First-principles data

formula; symmetry; theory; total magnetic moment per atom [Bohr magnetons per atom]
W6Ge; P4/nmm, no. 129; r²SCAN; 0.00